At the r²SCAN level, S trapped at a vacancy of Si in VSi2 (P6222) (remark: not checked against measurements) shows a log₁₀(N_vac/N_host) for a trapped S fraction of 0.5 at T = 100 °C of -92.3, a log₁₀(N_vac/N_host) for a trapped S fraction of 0.5 at T = 400 °C of -51.5 and a log₁₀(N_vac/N_host) for a trapped S fraction of 0.5 at T = 800 °C of -32.6.